Computed values

ordered CdS₀.₅Se₀.₅ in P3m1, Cl substitutional on S (Cl_S), 1 in 9 by TPSS => theoretical largest spacing between adjacent energy levels near the Fermi level 0.825 eV, theoretical E_LUMO − E_HOMO 0.000 eV
(100) FeCoB₂ surface in Pmn2₁, 9.0 Å film by GGA-PBEsol => electronic density of states near the Fermi level (within about 0.2 eV) 0.625 states/eV per atom, spin polarisation near the Fermi level -52.07 %, largest atomic spin magnetic moment 2.058 Bohr magnetons
(101̄0) CdS surface in P6₃/mmc, 9.9 Å film by r²SCAN => mean NN distance 2.689 Å, extent of the slab's atomic coordinates along the surface normal 8.823 Å, min. internuclear distance 2.670 Å
AlYO3 in P3m1, (11-20) surface, 9.9 Å film by LDA => mean NN distance 1.849 Å, extent of the slab's atomic coordinates along the surface normal 9.335 Å, min. internuclear distance 1.703 Å
BaSnS₂, (010) thin film, about 12 Å thick, with Pb for the outermost Ba by GGA-PBEsol => CBM depth below vacuum 3.27 eV
bcc Fe in Im3̄m by GGA-PBE => magnetic moment 2.08 μB/atom; vs experiment: saturation moment per atom = 2.22 μB (ground state)
C in R3̄m, isolated sheet, 1 layer by LDA => theoretical E_g 0.00 eV; vs experiment: C (graphene, P6/mmm): band gap = 0.0 eV (monolayer)
(001) ordered Zr₀.₅Ti₀.₅O₂ surface in P2/c, 7.7 Å film by GGA-PBE => mean NN distance 1.933 Å, extent of the slab's atomic coordinates along the surface normal 6.194 Å, min. internuclear distance 1.793 Å
ordered Ge₁.₅Si₁.₅N₄ in P6̄, Sb substitutional on Ge (Sb_Ge), 1 in 6 by MACE-MPA-0 (machine-learned potential) => energy of substitution 2.93 eV
layered hexagonal AlN by PBE+D3 => theoretical E_g 3.22 eV; vs experiment: AlN (phase not stated): band gap = 6.28 eV (5 K, direct, optical absorption)
Sb₂S₃ in C2/m, isolated sheet, 2 layers by HSE06@PBE => CBM depth below vacuum 4.59 eV
Ag₂GeWSe₆ in R3, neutral W-on-Ag antisite (W_Ag) (site 1 of 2), 30-atom cell, from the pure elements by GGA-PBEsol => E_f 0.43 eV
RuAl₂B₆ in R3̄m, neutral B-on-Al antisite (B_Al), 36-atom cell, from the pure elements by GGA-PBE => E_f 0.44 eV
Al₂Se₃ in R3, neutral missing Al atom (V_Al) (3-fold site), 30-atom cell by r²SCAN (remark: doubtful: the moment doesn't fit the electron count, so bands are partly filled on this k-mesh) => M_tot per cell 0.614 Bohr magnetons, largest atomic spin magnetic moment 0.069 Bohr magnetons
spinel CdAl₂S₄ in Fd3̄m by r²SCAN+rVV10 => longitudinal wave speed c_L in a polycrystal 6.200 km/s, speed of sound (shear waves, polycrystal) 3.153 km/s, elastic Debye temperature θ_D 392.0 K
(110) B1 NaH surface, 11.9 Å film by PET-MAD-S 1.6 (machine-learned potential) => specific surface energy 0.56 J m⁻²
Sc₄AlInN₆ in Cm by vdW-DF-cx => electron effective mass m* 0.40 m_e
TiNbRu₄Al₂ in R3̄m by GGA-PBEsol => electronic density of states near the Fermi level (within about 0.4 eV) 0.463 states/eV per atom
Ga2AlN3 in Immm, Cd substituting for Ga, 1 in 10 by MACE-MPA-0 (machine-learned potential) => energy of substitution 1.97 eV
(0001) α-quartz SiO₂ surface in P3₂21, 5.5 Å film by HSE06@PBE => theoretical E_g 5.40 eV; vs experiment: bulk SiO2 (quartz, P3121): band gap = 9.3 eV (single crystal, 298 K, indirect)
SmScCo₄ in F4̄3m by MACE-MPA-0 (machine-learned potential) => cell volume per atom 14.8 Å3/atom
WMoS2Se2 in P-6m2, F substituting for S, 1 in 8 by PBE+D3(BJ) => M_tot per cell 1 Bohr magnetons, largest atomic spin magnetic moment 0.224 Bohr magnetons
WCTe in Cmc2₁, isolated sheet, 1 layer by PBE+D3(BJ) => heat of formation 0.61 eV atom⁻¹
Zr₄GaAlC₂ in P6̄m2, neutral missing Ga atom (V_Ga), 32-atom cell by GGA-PBE => electronic density of states near the Fermi level (within about 0.4 eV) 0.456 states/eV per atom